H_i defect in amorphous Sn-Zn oxide, cation ratio Sn:Zn = 1:1, mean over O sites bonded to 2 Sn + 2 Zn by r²SCAN (remark: a learned potential made the glass; not checked against measurements) -> energy referenced to the average over O sites, charge +1 0.15 eV
interstitial H in amorphous In-Sn-Zn oxide (In:Sn:Zn = 1:1:1), mean over O sites bonded to 3 In by r²SCAN (remark: a learned potential made the glass; not checked against measurements) -> energy referenced to the average over O sites, charge +1 -0.26 eV